DFT results

SiO2(101) (α-cristobalite, 4.9 single silanols/nm²), band of the torsion of OH bonded to Si (mixed with the bend of OH bonded to Hf; the lower in wavenumber of 2 such; one mode per cell) at the reacting site after the step Hf-O-H* + GaMe3 → Hf-O-GaMe2* + CH4 (earlier: HfCl4 binds at O-H and loses Cl as HCl, then H2O replaces the grafted group's Cl with OH, releasing HCl (three times)), 1.6 nm² cell | r2SCAN+rVV10 (remark: not checked against measurements; the product may have lower forms) | IR intensity per cell with the field normal to the surface: 20 km/mol